transition-state theory on rev-vdW-DF2//r2SCAN+rVV10 predicts that the reaction Cl* + MoF6 → F* + MoF5Cl on chlorinated monoclinic HfO2(-111), with 2.3 terminal Cl and 6.9 bridging Cl per nm² (1.31 nm² cell, gas at 10 Pa) (remark: this method missed its lab check on sticking probabilities; includes the strain of a crowded layer; the saddle covers only part of the step) has a log10 of the net rate per site in s⁻¹ at 150 °C, ignoring competing reactions of -10.2, a log10 of the net rate per site in s⁻¹ at 250 °C, ignoring competing reactions of -8.4, a log10 of the net rate per site in s⁻¹ at 350 °C, ignoring competing reactions of -7.2 and a log10 of the net rate per site in s⁻¹ at 450 °C, ignoring competing reactions of -6.3.
rev-vdW-DF2//r2SCAN+rVV10 gives MoCl5 adsorbed on a full inhibitor layer of (3-aminopropyl)triethoxysilane (bound by APTES → SiC7H18NO2* + C2H5O*; 1.3 per nm²), less one molecule per cell, on clean (110) facet of W (A = 1.48 nm² per cell) (remark: not checked against measurements; its electronic state is in doubt) an adsorption energy of the intact molecule, negative when bound of -6.55 eV.
r2SCAN+rVV10 predicts that RuO4 adsorbed on a full inhibitor layer of methanesulfonic acid (bound by MeSO3H → CH3SO3* + ½ H2; 5.6 per nm²), less one molecule per cell, on clean TiN(100) (A = 1.78 nm² per cell) (remark: not checked against measurements) has an adsorption energy of the intact molecule, negative when bound of -4.67 eV.
rev-vdW-DF2//r2SCAN+rVV10 gives the reaction CoCp(CO)2 → Co(C5H5)(CO)* + CO* (CoCp(CO)2 = dicarbonyl(cyclopentadienyl)cobalt) on clean (110) facet of Mo (A = 1.12 nm² per cell) (remark: not checked against measurements) a ΔE_rxn (separated reactants → adsorbed products, surface annealed) of -4.47 eV.
optB88-vdW//r2SCAN+rVV10 gives the reaction [C6H6N]* + Ta(NtBu)(NMe2)3 → NMe2* + [C6H6N]Ta(NtBu)(NMe2)2 (Ta(NtBu)(NMe2)3 = (tert-butylimido)tris(dimethylamido)tantalum) at a full inhibitor layer of aniline (bound by aniline → C6H6N* + ½ H2; 5.4 per nm²) on clean (111) facet of Cu (A = 1.48 nm² per cell) (remark: not checked against measurements; a surface atom is drawn up, over an unknown barrier; an inhibitor lifts off the surface, over an unknown barrier; from a constrained structure, not a true saddle; the products lie above the transition state) an E_TS relative to the separated reactants of 0.58 eV.
transition-state theory on r2SCAN+rVV10 gives tricarbonyl(trimethylenemethane)ruthenium adsorbed on a full inhibitor layer of imidazole (bound by imidazole → C3H3N2* + ½ H2; 4.4 per nm²) on clean (0001) facet of Ru (surface cell area 1.57 nm², p = 10 Pa) (remark: not checked against measurements; with estimated vibrations) a common logarithm of the fraction of sites occupied by the intact molecule at equilibrium at 250 °C, disregarding reactions of -8.3.
transition-state theory on optB88-vdW//r2SCAN+rVV10 predicts that the reaction Ru(acac)(CO)2* + H2 → RuH(CO)2* + Hacac on methylated amorphous SiO2 (a model of SiOCH), with 2.8 Si-CH3 and 1.4 OH per nm², carrying the product of O-H* + Ru(acac)2(CO)2 → O-Ru(acac)(CO)2* + Hacac (surface cell area 1.45 nm², p = 10 Pa) (remark: not checked against measurements; one patch of a glass that a learned potential made; the slab may have a lower form) has a log10 of the net rate per site in s⁻¹ at 150 °C, ignoring competing reactions of -4.5, a log10 of the net rate per site in s⁻¹ at 250 °C, ignoring competing reactions of -2.9, a log10 of the net rate per site in s⁻¹ at 350 °C, ignoring competing reactions of -2.1 and a log10 of the net rate per site in s⁻¹ at 450 °C, ignoring competing reactions of -1.5.